Simulation summary

beta-Ga2O3 (space group C2/m), indium on the gallium site neighboring zinc on the gallium site, charge 0, spin 1/2, on the Ga site with 4 O at a mean 1.84 Å and the Ga site with 6 O at a mean 2.00 Å, about Cs symmetry by PBEsol on HSE06 geometries → integrated spin density summed over all Ga sites -0.01 electrons, integrated spin density summed over all In sites 0.00 electrons, integrated spin density summed over all O sites 0.96 electrons, integrated spin density summed over all Zn sites 0.05 electrons